At the r2SCAN+DMFT at 600 K with a fixed double counting, paramagnetic level, TiPd4Cu3 [Im-3m] (double counting: fixed, bands: r2scan, kelvin: 600) shows a DMFT gap in the paramagnetic phase of 0.0 eV, a mass renormalisation factor within DMFT of 1.30, a Sommerfeld parameter γ per f.u. in dynamical mean-field theory (DMFT) of 21.0 mJ/(mol K²), a largest dynamically screened local magnetic moment along a single axis in the paramagnetic phase (DMFT) of 0.40 Bohr magnetons and a largest instantaneous local magnetic moment along one axis from DMFT of 1.59 Bohr magnetons.